| Crystal | Symmetry | Case | Theory | Remark | Result |
|---|---|---|---|---|---|
| hexagonal GaN | - | (V_Ga–Al_Ga) defect complex, charge -2, C1 symmetry, local vibrational mode: the highest of 5 found about its light atoms, mainly a stretch of N-Al | HSE06 at r2SCAN's lattice | - | ν_harm 851 cm-1 |
| HfZrO4 | Pc | Si on Hf's site next to Ta on Hf's site, polar orthorhombic phase, Hf and Zr in alternate (001) planes, charge 0, spin 1/2, about C1 symmetry, nucleus: Zr with 7 O at 2.06 to 2.26 Å, 3.35 Å from the atom with the most spin | r2SCAN on HSE06 geometries | hardly checked against measurements for such a metal; this charge is never the stable one; the isotropic part lacks core polarization; in a test radical the isotropic part was over 25% off the all-electron value | axial hyperfine parameter b of ⁹¹Zr (defined by A∥ = a + 2b) -1.01 MHz |